Compound	Symmetry	System	Method	Result	experimental value
copper nickel oxide CuNiO$_{2}$	Cmme, no. 67	-	r²SCAN+U	formation energy -0.98 eV per atom	-
Mn3WO6	R-3	-	r²SCAN+U	formation energy -2.13 eV per atom	-
NbAsS5	C2/c	-	r²SCAN+rVV10	computed band gap 1.19 eV	-
lutetium oxide Lu$_{2}$O$_{3}$	R$\bar{3}$c, no. 167	ISPIN = 1	r²SCAN+U	density 9.72 g/cm³	Lu2O3 (Ia-3): density 9.42 g/cm³ (theoretical density)